Calculated properties

r2SCAN gives Be_Hf in HfZrO4 (#2) (chemically ordered alloy) (remark: this charge state isn't settled) a shortest Be–O separation, defect charge +2 of 1.66 Å, a displacement of Be from the lattice site in charge state +2 of 0.91 Å, a shortest Be–O separation, defect charge +1 of 1.60 Å, a displacement of Be from the lattice site in charge state +1 of 0.94 Å, a shortest Be–O separation, defect charge -1 of 1.53 Å and a displacement of Be from the lattice site in charge state -1 of 1.09 Å.

HSE06 predicts that Be_Ba in rhombohedral BaTiO3 (#160) has a shortest Be–O separation, defect charge +2 of 1.54 Å, a displacement of Be from the lattice site in charge state +2 of 1.45 Å, a shortest Be–O separation, defect charge 0 of 1.56 Å and a displacement of Be from the lattice site in charge state 0 of 1.55 Å.

DD-RSH-CAM gives Be_Ga in alpha-Ga2O3 a shortest Be–O separation, defect charge 0 of 1.59 Å, a displacement of Be from the lattice site in charge state 0 of 0.78 Å, a shortest Be–O separation, defect charge -1 of 1.63 Å and a displacement of Be from the lattice site in charge state -1 of 0.71 Å.